First-principles data

At the r²SCAN level, AlGa3N2Sb2 [P3m1] shows a mass density of 5.533 g/cm3, a mean NN distance of 2.246 angstrom, a lattice parameter a of 3.144 angstrom, a lattice constant c of 17.79 angstrom and a ⟨dNN⟩ (Sb site, 4-fold coordination) of 3.043 angstrom.
At the r²SCAN level, Ca2MgPt2 [Immm] shows a mass density of 7.476 g/cm3, a mean NN distance of 2.819 angstrom, a lattice parameter a of 4.284 angstrom, a cell length b of 5.854 angstrom, a lattice constant c of 8.762 angstrom and a ⟨dNN⟩ (Ca site, 11-fold coordination) of 3.233 angstrom.
According to r²SCAN, Mg2GeO4 [Fd-3m] (+1% biaxial strain in the (001) plane) has a mass density of 4.334 g/cm3, a mean NN distance of 1.864 angstrom, a shortest center-to-vertex distance in the Ge coordination polyhedron of 1.787 angstrom, a longest center-to-vertex distance in the Ge coordination polyhedron of 1.787 angstrom and a strain perpendicular to the (001) plane of -0.797 %. Measurements on unstrained Mg2GeO4 (spinel, Fd-3m) find a density of 4.38 g/cm³.
According to r²SCAN, BaLi3P3Sr2 [R32] has a mass density of 3.344 g/cm3, a mean NN distance of 2.752 angstrom, a lattice parameter a of 7.505 angstrom, a lattice constant c of 13.02 angstrom, an average distance from Sr to its 12 nearest neighbors of 3.309 angstrom and an average distance from Ba to its 12 nearest neighbors of 3.317 angstrom.
According to r2SCAN+D3(BJ), In5GaSe6 [Cm] has a mass density of 5.403 g/cm3, a mean NN distance of 2.598 angstrom, a lattice parameter a of 17.35 angstrom, a cell length b of 3.963 angstrom, a lattice constant c of 10.16 angstrom and an angle between the a and c axes of the conventional cell of 100.4 degrees.
According to GGA-PBEsol, Cs2SSe4Ta2Te [P1] has a mass density of 6.157 g/cm3, a mean NN distance of 2.699 angstrom, a lattice parameter a of 6.056 angstrom, a cell length b of 7.450 angstrom, a lattice constant c of 7.548 angstrom and a ⟨dNN⟩ (Ta site, 5-fold coordination) of 2.553 angstrom.
At the GGA-PBEsol level, Ag2PbS2 [P-3m1] shows a mass density of 7.591 g/cm3, a mean NN distance of 2.673 angstrom, a lattice parameter a of 4.203 angstrom, a lattice constant c of 6.963 angstrom and a ⟨dNN⟩ (Pb site, 6-fold coordination) of 2.957 angstrom.
At the r²SCAN level, MgAu2Sn [P4/mmm] shows a mass density of 11.60 g/cm3, a mean NN distance of 2.955 angstrom, a lattice parameter a of 4.440 angstrom, a lattice constant c of 3.900 angstrom and a ⟨dNN⟩ (Au site, 12-fold coordination) of 3.016 angstrom.
At the GGA-PBEsol level, Cl2HgO2SnSr [Cm] shows a mass density of 5.798 g/cm3, a mean NN distance of 2.383 angstrom, a lattice parameter a of 11.72 angstrom, a cell length b of 3.831 angstrom and an angle between the a and c axes of the conventional cell of 122.7 degrees.
According to r²SCAN, Al5N4P [Imm2] has a mass density of 3.081 g/cm3, a mean NN distance of 1.938 angstrom, a lattice parameter a of 3.228 angstrom, a cell length b of 16.46 angstrom, a lattice constant c of 4.501 angstrom and a mean distance between the Al site and its first-shell neighbors of 1.960 angstrom.
At the r²SCAN level, Ta2C [R-3m] shows a mass density of 14.87 g/cm3, a mean NN distance of 2.176 angstrom, a lattice parameter a of 3.106 angstrom, a lattice constant c of 14.99 angstrom and a ⟨dNN⟩ (Ta site, 3-fold coordination) of 2.176 angstrom. When Ta2C (phase not stated) is measured, the density is 15.1 g/cm³ (298 K, specific gravity relative to water).
According to r²SCAN, Na2MgBrClI2 [Immm] has a mass density of 3.379 g/cm3, a mean NN distance of 2.827 angstrom, a lattice parameter a of 4.829 angstrom, a cell length b of 5.241 angstrom, a lattice constant c of 17.07 angstrom and a ⟨dNN⟩ (Na site, 9-fold coordination) of 3.498 angstrom.